Computed values

Within r2SCAN, the U-Ru-Rh compound URu2Rh (space group P4/mmm, #123) is found to have an average partial charge on uranium by Bader partitioning of 1.32 e, an average partial charge on ruthenium by Bader partitioning of -0.37 e and an average partial charge on rhodium by Bader partitioning of -0.57 e. Within r2SCAN, K2CrWN4 (potassium chromium tungsten nitride) (space group P1, #1) is found to have a hole effective mass mh* at 13° from [010] of 0.64 m_0, an effective hole mass 22° away from the [101] direction of 2.0 m_0 and an effective hole mass 7° away from the [10−1] direction of 2.1 m_0. LaPdSb (lanthanum palladium antimonide) (space group P6_3/mmc, #194) was studied in r²SCAN+rVV10, where its ρλ figure of merit along the worst transport axis equals 112 ×10⁻¹⁶ Ω m². Ba3TiO5 (space group I4/mcm) was studied in r2SCAN, where its electron density-of-states effective mass equals 1.9 m_0, its 300 K effective density of conduction-band states NC equals 6.8e+19 cm⁻³, its spacing of the two lowest CBs equals 0.46 eV, its hole effective mass equals 1.4 m_0, its hole DOS effective mass equals 8.3 m_0 and its hole effective density of states (Nv) at 300 K equals 6e+20 cm⁻³.